Computed values

Bi2BrI3Cl2, sheet; PBEsol; enthalpy of mixing from the two-dimensional end members Bi₂BrI₅ and Bi₂BrCl₅ of the same structure type 4.642 meV/atom